Fr₂KRuF₆ (Fm3̄m) by DFT-r2SCAN => magnitude of the spin contribution to the ruthenium magnetic moment in the presence of SOC 0.64 μB, total ms (with SOC) 0.99 μB per formula unit
TlUH₂Br₈ (P1̄) by r²SCAN+rVV10 => magnitude of the spin contribution to the uranium magnetic moment in the presence of SOC 1.09 μB, total ms (with SOC) 0.94 μB per formula unit
HgPuCl₆ (C2/m) by r²SCAN+rVV10 => magnitude of the spin contribution to the plutonium magnetic moment in the presence of SOC 3.67 μB, total ms (with SOC) 3.85 μB per formula unit
Fr2KAm2Si4O14 (Cmmm) by DFT-r2SCAN => magnitude of the spin contribution to the americium magnetic moment in the presence of SOC 4.03 μB, total ms (with SOC) 8.66 μB per formula unit